Computed values

[WC] layered LiNiO2 (R-3m), +3.6% biaxial strain in the (0001) plane, other dimensions held: density of states N(E) averaged over approximately EF ± 0.2 eV = 0.564 states/eV per atom, ⟨vF⟩ = 1.544 10⁵ m/s, near-EF spin polarization = 99.93 %, largest local spin magnetic moment μ_spin = 0.772 μB
[DFT (PBEsol)] NbTa2PSe10 (No. 25): formation enthalpy = -0.20 eV/atom